Calculated properties

SnSi6C7 in R3m, -0.75% uniaxial strain along [0001]
functional: PBEsol
electron effective mass: 0.40 electron masses

SnWS5 in C2
functional: PBEsol
remark: doubtful: the gap is so narrow that the bands may be inverted
electron effective mass: 0.21 electron masses

K3NaCr2O8 in P-3m1
functional: LDA
remark: doubtful
electron effective mass: 4.71 electron masses

NaSbF4 in R-3m
functional: RPBE
remark: doubtful
electron effective mass: 1.38 electron masses

Bi3AsSe6, sheet, +4.8% uniaxial strain along a shortest lattice vector, other dimensions held
functional: PBE
electron effective mass: 0.12 electron masses

YScIn2N4 in Pmm2, +0.8% uniaxial strain along [100]
functional: optB88-vdW
electron effective mass: 0.18 electron masses

Si2P2O in Cmc21, +2% biaxial strain in the (001) plane, other dimensions held
functional: PBE+D4
remark: doubtful: the k-points may have missed a band edge, or a crossing of bands
electron effective mass: 0.41 electron masses

MgGeO2 in P3m1
functional: LDA
electron effective mass: 1.27 electron masses

SrGeO2, 2D sheet
functional: PBE
electron effective mass: 1.17 electron masses

La4Zr3O12 in R-3, -0.8% biaxial strain in the (10-10) plane
functional: PBE
electron effective mass: 1.56 electron masses

ScPb2NbO6 in Pmm2
functional: r²SCAN
remark: doubtful
electron effective mass: 1.00 electron masses

ordered MgSe0.8Te0.2 in I-4m2
functional: PBEsol+D3(BJ)
electron effective mass: 0.19 electron masses

Na2Si2O5 in Ccc2
functional: r²SCAN
electron effective mass: 0.52 electron masses

Li2TaNbO6 in R3, -2.25% biaxial strain in the (11-20) plane
functional: vdW-DF-cx
electron effective mass: 0.98 electron masses

ordered Hf0.5Zr0.5O2 in P21212
functional: PBEsol
electron effective mass: 1.40 electron masses

In4GaBP6 in Cm
functional: LDA
remark: doubtful
electron effective mass: 0.14 electron masses

Pb2HfSnO6 in P4/mmm, at 10 GPa
functional: revTPSS
electron effective mass: 0.26 electron masses

ordered InSe0.75S0.25 in P-6m2
functional: r2SCAN+D3(BJ)
electron effective mass: 0.13 electron masses

BiSbSe2Te in R3m
functional: PBE+D3(BJ)
electron effective mass: 0.12 electron masses

ordered In0.25Ga0.75N in Pm, +1% uniaxial strain along [010]
functional: SCAN
electron effective mass: 0.13 electron masses

ScLuAl2O6 in R3
functional: PBE
electron effective mass: 3.30 electron masses

Cd4SSeTe2 in Pm, at 1.5 GPa
functional: LDA
electron effective mass: 0.06 electron masses

BaAl2HfO6 in P4/mmm, at 10 GPa
functional: PBEsol
electron effective mass: 0.50 electron masses

Ba3ZrTi2O9 in Amm2, +1% biaxial strain in the (001) plane
functional: PBEsol
electron effective mass: 0.74 electron masses